Q: What does DD-r2SCAN give for Zn on Ga's site next to interstitial H in β-Ga2O3 [C2/m] (on the Ga site with 4 O neighbours at a mean 1.84 Å, net spin 1 μB at charge +1 and 0 μB at charge 0)?
A: The transition level above valence band (+1/0) is 1.41 eV and the transition level below conduction band (+1/0) is 4.13 eV.

Task: estimate the r2SCAN molecular dynamics result for one impact of a neutral 25 eV C atom on bare m-HfO2(-111) surface (incidence: normal, impact parameters: 0.80 Å (O, 1.2 Å deep) and 1.59 Å (Hf, 1.2 Å deep), slab temperature: 0 K, depth origin: topmost host atom, positive downward) (remark: one trajectory, not a mean).
Answer: distance from the projectile to its nearest atom (at 17.5 fs) 0.99 Å, distance from the projectile to its nearest atom (at 20.3 fs) 1.24 Å, distance from the projectile to its nearest atom (at 38.9 fs) 1.45 Å, distance from the projectile to its nearest atom (at 73 fs) 1.83 Å, distance from the projectile to its nearest atom (at 109 fs) 1.75 Å and distance from the projectile to its nearest atom (at 203.5 fs) 1.39 Å